Simulation summary

amorphous SiO2 with 4.1 OH per nm², reaction (O)2Al(OiPr)* + H2O → (O)2Al(OH)* + iPrOH (co-reactant's ligand exchange; following O-H* + AlMe2(OiPr) → O-AlMe(OiPr)* + CH4 and then O-H* + O-AlMe(OiPr)* → (O)2Al(OiPr)* + CH4; the grafted Al is bonded to two O, one OH and one Si of the surface), 1.45 nm² cell | r2SCAN+rVV10 (remark: one patch of a glass that a learned potential made) | length of the new aluminum–oxygen bond in the reaction product 1.67 Å
bare wurtzite ZnO(10-10), reaction AlCl3 → AlCl2* + Cl* (dissociative adsorption), 1.34 nm² cell | r2SCAN+rVV10 | length of the new aluminum–oxygen bond in the reaction product 1.79 Å | length of the new chlorine–zinc bond in the reaction product 2.38 Å